First-principles data

Within HISS, a neutral missing Ti atom in Ti₃In intermetallic in Pm3̄m, No. 221 (32-atom cell) is found to have a density of states within about 0.4 eV of the Fermi level of 0.802 states/eV per atom.

Within AM05, a neutral Hf vacancy (16-fold site) in Hf3Pd2Al7 in C2/m (36-atom cell) is found to have a density of states within about 0.4 eV of the Fermi level of 0.329 states/eV per atom.

Within AM05, hafnium titanium silicide (Hf₂Ti₃Si₄) in P2₁/c, No. 14 is found to have a density of states within about 0.4 eV of the Fermi level of 0.605 states/eV per atom.

A C substitutional on N (next to 1 Hf and 5 Zr) in hafnium zirconium niobium nitride (Hf₂Zr₃NbN₆) in P4mm, No. 99 (8.33% C) was studied in vdW-DF3-opt2, where its density of states within about 0.4 eV of the Fermi level equals 0.315 states/eV per atom.